{"compound": "fragmentation pathway [AlBr2I]⁺ → AlBrI + [Br]⁺ (gas phase)", "method": "ωB97M-V//ωB97X-D3(BJ)", "remark": "not checked against measurements", "energy of dissociation at 0 K [eV]": 6.04}
{"compound": "the gas-phase dissociation Nb(OMe)3⁺ → Nb(OMe)2⁺ + OCH3", "method": "ωB97M-V//ωB97X-D3(BJ)", "remark": "not checked against measurements", "energy of dissociation at 0 K [eV]": 4.94}
{"compound": "fragmentation pathway [SnHBr2]⁺ → SnBr2 + [H]⁺ (gas phase)", "method": "ωB97M-V//ωB97X-D3(BJ)", "remark": "not checked against measurements", "energy of dissociation at 0 K [eV]": 6.61}
{"compound": "reaction Si(NCO)3⁺(g) → Si(NCO)2⁺(g) + NCO(g)", "method": "ωB97M-V//ωB97X-D3(BJ)", "remark": "not checked against measurements", "energy of dissociation at 0 K [eV]": 5.14}
{"compound": "gas-phase dissociation V(NMe2)⁻ → V⁻ + NMe2", "method": "ωB97M-V//ωB97X-D3(BJ)", "remark": "not checked against measurements", "energy of dissociation at 0 K [eV]": 2.99}
{"compound": "gas-phase dissociation BMe3(NCMe)⁺ → BMe3 + MeCN⁺", "system": "NCMe: acetonitrile", "method": "ωB97M-V//ωB97X-D3(BJ)", "remark": "not checked against measurements", "energy of dissociation at 0 K [eV]": 3.83}
{"compound": "fragmentation pathway [AlH3]⁺ → AlH2 + [H]⁺ (gas phase)", "method": "ωB97M-V//ωB97X-D3(BJ)", "remark": "not checked against measurements", "energy of dissociation at 0 K [eV]": 6.72}
{"compound": "rearranged TaClBr4⁺ → TaClBr3 + Br⁺ (gas phase)", "method": "ωB97M-V//ωB97X-D3(BJ)", "remark": "not checked against measurements; far from the other functionals", "energy of dissociation at 0 K [eV]": 5.00}
{"compound": "gas-phase dissociation HfF4(NMe3)⁻ → HfF3(NMe3)⁻ + F", "method": "ωB97M-V//ωB97X-D3(BJ)", "remark": "not checked against measurements; the ion is at best metastable; a dipole-bound anion wouldn't show in this basis", "energy of dissociation at 0 K [eV]": 6.18}
{"compound": "Mo(NH2)2⁺ + O dissociation pathway of isolated MoO(NH2)2⁺", "method": "ωB97M-V//ωB97X-D3(BJ)", "remark": "not checked against measurements", "energy of dissociation at 0 K [eV]": 6.23}
{"compound": "gas-phase dissociation Si(OMe)2(OEt)⁻ → Si(OMe)2 + OEt⁻", "method": "ωB97M-V//ωB97X-D3(BJ)", "remark": "not checked against measurements", "energy of dissociation at 0 K [eV]": 2.58}
{"compound": "gas-phase dissociation BF3(SMe2)⁺ (in loosely held pieces) → BF3 + Me2S⁺", "method": "ωB97M-V//ωB97X-D3(BJ)", "remark": "not checked against measurements", "energy of dissociation at 0 K [eV]": 0.16}
{"compound": "gas-phase dissociation CrO2HEt⁺ (rearranged) → CrO2Et + H⁺", "method": "ωB97M-V//ωB97X-D3(BJ)", "remark": "not checked against measurements; unsure, as CCSD(T) disagrees; the double hybrid and the other functionals disagree", "energy of dissociation at 0 K [eV]": 8.80}
{"compound": "splitting of WF4(OH)⁺ in vacuum into neutral WF4 and the OH cation", "method": "ωB97M-V//ωB97X-D3(BJ)", "remark": "not checked against measurements", "energy of dissociation at 0 K [eV]": 8.27}
{"compound": "bond cleavage in isolated GeH(OH)3⁻ giving GeH(OH)2 + OH⁻", "method": "ωB97M-V//ωB97X-D3(BJ)", "remark": "not checked against measurements; the ion is at best metastable", "energy of dissociation at 0 K [eV]": 2.47}
{"compound": "gas-phase dissociation YEtCl2⁻ (rearranged) → YCl2⁻ + C2H5", "method": "ωB97M-V//ωB97X-D3(BJ)", "remark": "not checked against measurements", "energy of dissociation at 0 K [eV]": 2.21}
{"compound": "gas-phase dissociation GaMe(NMe2)2⁺ → GaMe(NMe2)⁺ + NMe2", "method": "ωB97M-V//ωB97X-D3(BJ)", "remark": "not checked against measurements", "energy of dissociation at 0 K [eV]": 1.99}
{"compound": "the gas-phase dissociation GeS⁺ → Ge⁺ + S", "method": "ωB97M-V//ωB97X-D3(BJ)", "remark": "not checked against measurements", "energy of dissociation at 0 K [eV]": 3.40}
{"compound": "gas-phase dissociation AlMePh⁺ → AlPh + CH3⁺", "method": "ωB97M-V//ωB97X-D3(BJ)", "remark": "not checked against measurements", "energy of dissociation at 0 K [eV]": 5.58}
{"compound": "removal of one neutral hydrogen atom from a free, rearranged BiH3⁺ ion to leave BiH2⁺", "method": "ωB97M-V//ωB97X-D3(BJ)", "remark": "not checked against measurements", "energy of dissociation at 0 K [eV]": 2.33}
{"compound": "gas-phase dissociation InCl(OtBu)⁺ → In(OtBu) + Cl⁺", "method": "ωB97M-V//ωB97X-D3(BJ)", "remark": "not checked against measurements; the ion is at best metastable", "energy of dissociation at 0 K [eV]": 7.67}
{"compound": "splitting of WCl5(NCO)⁺ in vacuum into neutral WCl5 and the NCO cation", "method": "ωB97M-V//ωB97X-D3(BJ)", "remark": "not checked against measurements; far from the other functionals", "energy of dissociation at 0 K [eV]": 4.01}
{"compound": "removal of one neutral iodine atom from a free, rearranged CHClI2⁺ ion to leave CHClI⁺", "method": "ωB97M-V//ωB97X-D3(BJ)", "remark": "not checked against measurements", "energy of dissociation at 0 K [eV]": 0.62}
{"compound": "fragmentation pathway [RuI2(CO)2]⁺ → RuI(CO)2 + [I]⁺ (gas phase)", "method": "ωB97M-V//ωB97X-D3(BJ)", "remark": "not checked against measurements; includes a large, rough spin-orbit shift", "energy of dissociation at 0 K [eV]": 3.67}